DFT results

F1 Ni1 O2 (C222₁)
functional: r2SCAN+U
absorption of a small sphere in water (400 to 700 nm): 14 μm²/μm³
absorption of a small sphere in water (700 to 1350 nm): 24 μm²/μm³

SrRhCu2 (R3m)
functional: r2SCAN
nearest neighbours (Rh–Cu): 2.47 Å
nearest neighbours (Cu–Cu): 2.49 Å
nearest neighbours (Sr–Cu): 2.88 Å

Y4Ga5Si2 (P2/m)
functional: r2SCAN
unscreened plasma energy of free electrons: 3.74 eV
least unscreened plasma energy over polarisations: 3.57 eV
lowest plasmon: 14.30 eV
sunlight absorbed by an opaque piece: 44 %
daylight through a 10 nm film: 26 %
width of hyperbolic range: 0.00 eV

Al9 Au2 Ca3 (Immm)
functional: r2SCAN
resistivity times mean free path along worst axis: 25.8 ×10⁻¹⁶ Ω m²